Computed values

Ba3SiO5 (space group No. 215)
functional: TM
remark: doubtful
hole eff. mass (directional harmonic avg.): 1.038 m_e

TiVTa2C4 (space group P2/m)
functional: r²SCAN+D3(BJ)+SOC
ΔHf: -0.8 eV per atom